DFT-r2SCAN gives the APB on (110) in cubic boron nitride (F-43m, no. 216) (after sliding sideways from the ideal structure, with 10×10²⁰ free holes per cm³) (remark: not checked against measurements) a planar fault energy of 5772 mJ/m².
ωB97M-V//r2SCAN+rVV10 gives hexafluorobutadiene adsorbed on Ge(100)-(2×1), with one H on each dimer atom (coverage 0.78 per nm², reacted: C4HF6 (with H from the surface, on Ge), 1 C-F bond opened and 1 C-F bond formed) (remark: not checked against measurements; other products may be lower) a reaction energy for chemisorption from the gas, with reaction at the surface (negative = exothermic) of -2.59 eV.
transition-state theory on r2SCAN+rVV10 predicts that the reaction O-SiH3* + N2H4 → O-SiH2(NHNH2)* + H2 (co-reactant's ligand exchange; following O-H* + SiH3(NiPr2) → O-SiH3* + HNiPr2; the grafted Si is bonded to one O of the surface) on α-cristobalite SiO2(101) with 4.9 single Si-OH groups per nm² (1.63 nm² cell) (remark: this method missed its lab check on barriers; a higher saddle may lie on the way) has a log10 k (s⁻¹) for barrier crossing from the adsorbed state, 400 °C of 2.4.
r2SCAN ΔSCF on r2SCAN+rVV10 geometries predicts that a C atom (in C5H13O2Si; bonded to 3 H and O; 3.2 Å above the adsorbate-free surface's top heavy atom) of the adsorbed product of the step N-H* + Si(nPr)(OMe)3 → N-Si(nPr)(OMe)2* + MeOH on (0001) face of beta-Si3N4 bearing 6.0 NH2 and 6.0 NH species per square nanometre (coverage 0.67 per nm²) (remark: its lab check passed, but had no case like this; the product may have lower forms) has an EB(C 1s) (adsorbate-free surface E_vac = 0, calibrated to one experimental line) of 291.19 eV.
r2SCAN with spin–orbit coupling predicts that NbSn2 (Fddd) (r2SCAN structure, axes a < b < c) has a ρ₀λ product along a (constant mean free path approximation) of 22.8 ×10⁻¹⁶ Ω m², a (ρ₀λ)_b, constant mean free path of 17.4 ×10⁻¹⁶ Ω m², a resistivity–mean free path product for transport along c, constant-λ approximation of 27.2 ×10⁻¹⁶ Ω m² and a ρλ product (constant mean free path, from the direction-averaged conductivity) of 21.7 ×10⁻¹⁶ Ω m².
LAK on r2SCAN geometries predicts that an In atom (bonded to 6 O; 3.54 Å from the defect) at an O vacancy (charge +2; the missing O was bonded to 4 In; nearest metals In at 2.3 Å, In at 2.4 Å, In at 2.4 Å, In at 2.8 Å and In at 3.4 Å) in amorphous multicomponent oxide with In, Ga and Zn cations in a mole ratio of 10:1:1 (remark: such values missed their lab check, which had only other elements; a learned potential made the glass; the sign means little, as η is near 1) has a C_Q (e²qQ/h) of ¹¹⁵In of -115 MHz.
RPBE//rev-vdW-DF2 predicts that the reaction N(CH3)3* → CH3N(CH2)CH3* + H* on Ru(0001) has a forward activation barrier from the adsorbed reactant of 0.77 eV and a transition-state energy referenced to the vapour-phase reactant of 0.69 eV.
DFT-r2SCAN gives a Zn atom (bonded to 4 O at 1.89 to 2.12 Å) in amorphous In-Ga-Zn oxide (In:Ga:Zn = 1:3:6) (defect-free, quenched sample 3) (remark: such values missed their lab check; a learned potential made the glass) a ⁶⁷Zn quadrupole coupling C_Q (eQV_zz/h) of 25.3 MHz and an EFG asymmetry parameter η of 0.71.
r2SCAN molecular dynamics predicts that one impact of a neutral 8 eV He atom on bare W(100) slab (incident along the normal, on a line that passes 1.86 Å from W at the top and 1.99 Å from W at the top, slab at 0 K, depths below the host's highest atom, negative above it) (remark: one trajectory, not a mean) has a lattice kinetic energy of the slab at time 22.8 fs of 0.14 eV, a lattice kinetic energy of the slab at time 26.6 fs of 0.30 eV, a lattice kinetic energy of the slab at time 40.8 fs of 0.82 eV, a lattice kinetic energy of the slab at time 49.3 fs of 0.77 eV, a lattice kinetic energy of the slab at time 53 fs of 0.68 eV and a lattice kinetic energy of the slab at time 60.2 fs of 0.48 eV.
r2SCAN+rVV10 predicts that the etch step *HfF5 + *O + HF(g) + H2O(g) → *HfF5-F + *O-H + H2O(g) (HF splitting its H-F bond over HfF5 and O, with H2O as the proton's relay) on amorphous HfO2 with 6.7 F per nm² (at a site where one Hf atom starts bonded to F at 1.89, F at 2.06, F at 2.09, F at 2.15, F at 2.16, O at 1.96 Å, 1.19 nm² cell) (remark: not checked against measurements; a barrierless path may exist; a higher saddle may lie on the way; a lower path may exist; one patch of a glass that a learned potential made; one site of one small amorphous model; the saddle may be that of another motion; the surface is metastable, as it has a lower form) has an intrinsic barrier from the adsorbed state of 0.86 eV, a transition state energy with respect to the separated reactants of -1.19 eV and an ETS − E_products(ads) of 0.40 eV.
r2SCAN+rVV10 predicts that a C atom (in C9H17N2Zr; bonded to H, 2 C and Zr; one of 5 alike) of reacted ZrCp(NMe2)3 (split into C9H17N2Zr (on O and Zn) and C2H6N (on Ga)) on bare, unpassivated amorphous InGaZnO4 (coverage 0.86 per nm²) (remark: one small patch, and a learned potential made the glass; other products may be lower) has a length of the C–H bond of 1.08 Å, a shortest C–C bond of 1.41 Å, a maximum C–C bond length of 1.42 Å, a length of the C–Zr bond of 2.53 Å and a height h above the top non-H atom of the adsorbate-free slab of 3.2 Å.
B2GP-PLYP-D3(BJ)//ωB97X-D3(BJ) predicts that gaseous AlCl2(dmae) (name: dichloro(2-dimethylaminoethoxo)aluminium) (remark: not checked against measurements; the ion is at best metastable) has an anion VDE of 1.46 eV.
DFT-r2SCAN predicts that a substitutional Cr impurity in cubic copper (Fm-3m, no. 225) (remark: the same calculation in PBEsol missed its lab check) has a triply degenerate eigenvalue of the elastic dipole tensor (> 0 for dilatation of the crystal) of 4.0 eV.
ωB97M-V//ωB97X-D3(BJ) predicts that gaseous ScCl3(NHMe2) (name: trichloro(dimethylamine)scandium) has a Sc 3d contribution to the orbital occupied by the extra electron at the optimized anion geometry of 62 %, a Sc 4s contribution to the orbital occupied by the extra electron at the optimized anion geometry of 16 %, an added-electron orbital character not attributable to occupied free-atom shells (geometry-optimized anion) of 20 % and an excess-electron orbital RMS radius (optimised anion) of 1.6 Å.
DFT-r2SCAN gives W-for-Ru substitution in amorphous Ru50Zr50 (mean over sites) (remark: a learned potential made the glass) a net atomic charge of W from Bader analysis of -0.52 e, a volume enclosed by the zero-flux surfaces around W of 21.1 Å^3, a W magnetic moment of 0.0 μB and a first-neighbour distance of the W atom of 2.48 Å.
r2SCAN+rVV10//rev-vdW-DF2 gives SiH3SiH2 adsorbed on Si-terminated CoSi2(111) precovered with 16.1 Si per nm² (1.12 nm² cell) (remark: the same calculation in rev-vdW-DF2 missed its lab check on clean surfaces; a bond is so stretched that an adsorbate may be little more than its pieces) an E_ads − E_ads(clean surface), positive if weaker of 0.85 eV.
a collision-limit estimate on ωB97M-V//PBE0-D3(BJ) predicts that the gas-phase reaction Ru(CO)4(N2) → Ru(CO)4 + N2 (remark: not checked against measurements; at the collision or kT/h limit) has a log10 k∞ (s⁻¹), upper bound, 200 °C of 13.0.
ωB97X-D3(BJ) predicts that gaseous Al(SH)⁺ (doublet, cation of: (sulfanyl)aluminium) has a r(Al-S) of 2.142 Å.
DD-r2SCAN gives a Mo interstitial in silicon-I (net spin 1 μB at charge +1 and 0 μB at charge 0) (remark: such values missed their lab check) a vertical photoluminescence energy for electron capture at charge +1 of 0.79 eV, a vertical absorption energy for exciting an electron from the defect at charge 0 to the conduction band of 0.95 eV, a vertical emission energy for radiative capture of a hole by the defect in charge state 0 of 0.20 eV and a vertical photoionisation energy for hole release from charge state +1 of 0.36 eV.
DFT (LDA) gives Pca2₁ HfO2 with 3.12% Ca on cation sites, compensated by vacancies on 1.56% of O sites (clamped to the polar phase's (111) plane at +3% biaxial strain, in its own lowest orientation, one quasi-random Hf31CaO63 cell) (remark: not checked against measurements) a smallest of the three pseudocubic lattice parameters of 5.046 Å, a second-longest pseudocubic lattice parameter of 5.060 Å and a longest pseudocubic axis of 5.243 Å.
DFT-r2SCAN predicts that a random hcp Ru0.5Re0.5 alloy has an a0 of 2.736 Å, a lattice constant c of 4.344 Å, a ⟨d(Re-Re)⟩ of 2.718 Å, a mean Re-Ru bond length of 2.710 Å and a ⟨d(Ru-Ru)⟩ of 2.707 Å.
r2SCAN+rVV10 predicts that rock salt AlN with Zn on 16.7% of the cation sites and Si on 16.7% of the cation sites (stress-free, one quasi-random Al32Zn8Si8N48 cell) has a volume/cation of 16.68 Å^3.
rev-vdW-DF2 gives the reaction Mo(N(CH3)2)4* + O* → Mo(CH3NCH2)(N(CH3)2)3* + OH* on Mo(110) precovered with 4.6 O per nm² (1.75 nm² cell) (remark: this method missed its lab check on clean surfaces' barriers; the clean surface's cell may differ in width) a coverage-induced shift of the transition-state energy from its clean-surface value, both relative to the gas phase of 0.60 eV.
transition-state theory on r2SCAN+rVV10 gives bis(cyclopentadienyl)dihydridomolybdenum adsorbed on a full inhibitor layer of butanethiol (bound by BuSH → C4H9S* + ½ H2; 5.6 per nm²), less one molecule per cell, on bare TiN(100) (1.78 nm² cell, gas at 10 Pa) (remark: not checked against measurements; the reference layer relaxed to a lower form; with estimated vibrations) a log10 θeq of the intact molecule at 250 °C, neglecting reactions of -9.1.
r2SCAN + T-matrix and Boltzmann transport gives P on O's site in bixbyite In2O3 (Ia-3) (charge +5, P relaxed off the site, like an interstitial beside a vacancy, no free-carrier scattering, 1e20 defects/cm³) (remark: this method missed its lab check on dopants that give free carriers; rough, as an atom is too loosely held to be harmonic) a mode-averaged phonon scattering rate at 0.5 THz due solely to defect-induced mass disorder of 0.00026 ns⁻¹, a mode-averaged phonon scattering rate at 1 THz due solely to defect-induced mass disorder of 0.0041 ns⁻¹, a mode-averaged phonon scattering rate at 1.5 THz due solely to defect-induced mass disorder of 0.020 ns⁻¹, a mode-averaged phonon scattering rate at 2 THz due solely to defect-induced mass disorder of 0.065 ns⁻¹, a mode-averaged phonon scattering rate at 3 THz due solely to defect-induced mass disorder of 0.24 ns⁻¹ and a mode-averaged phonon scattering rate at 4 THz due solely to defect-induced mass disorder of 0.32 ns⁻¹.
ωB97M-V//ωB97X-D3(BJ) gives gaseous WOF (name: fluorooxotungsten) an energy of the optimised cation relative to the vertically ionised molecule of -0.64 eV.
r2SCAN-D4//ωB97X-D3(BJ) gives the gas-phase dissociation SbHMe → SbH + CH3 (remark: not checked against measurements) a dissociation energy at 0 K of 2.05 eV.
rev-vdW-DF2 predicts that the CH3N(CH3)CCH* fragmentation step giving N(CH3)2* + CHC* on a NiAl(110) slab with an Al/Ni mixed termination (remark: this method missed its lab check) has a forward activation barrier from the adsorbed reactant of 0.75 eV and a transition-state energy referenced to the vapour-phase reactant of -1.69 eV.
r2SCAN+rVV10 gives gadolinium-doped wurtzite GaN (16.7% of cation sites) (stress-free, one quasi-random Ga40Gd8N48 cell, single domain) (remark: not checked against measurements) a stiffness tensor element c11 of 283 GPa, a stiffness tensor element c12 of 132 GPa, a stiffness tensor element c13 of 113 GPa, a stiffness tensor element c33 of 289 GPa and a stiffness tensor element c44 of 74 GPa.
r2SCAN on r2SCAN+rVV10 geometries predicts that a free-standing (-111) film of 6 cation layers cut from monoclinic (P21/c) HfO2 (bare, doped with 2 Lu for Hf and 1 O vacancy per 44 Å² cell, dopants in the second cation layer) (remark: not checked against measurements) has a solution energy (taking up bixbyite Lu2O3 and giving off monoclinic HfO2) of 0.596 eV per Lu and a dopant-induced shift in the vacuum-level step ΔE_vac (dopant side minus far side) of -0.17 eV.
DFT-PBEsol gives a F interstitial in α-alumina (in the lowest form on its migration path) (remark: a rival form or path lies close; not checked against measurements) a lowest diagonal component of the elastic dipole tensor in its principal axes, for charge state +1 and a Fermi level at the valence band edge (positive if it swells the crystal) of 13.1 eV, an intermediate principal value of the elastic dipole tensor (positive = expansive) for charge state +1, Fermi level at the VBM of 19.2 eV and a maximum eigenvalue of the elastic dipole tensor Pij for q = +1 and EF = E_VBM (positive = expansive) of 21.2 eV.
HSE06 on r2SCAN+rVV10 geometries gives antipolar orthorhombic (Pbca) ZrO2 co-doped with 3.12 cat.% Lu and 3.12 cat.% Ta (stress-free, one quasi-random Zr30LuTaO64 cell) (remark: not checked against measurements) an energy difference from the polar Pca2_1 phase, E − E(Pca2_1) of -7.8 meV per formula unit.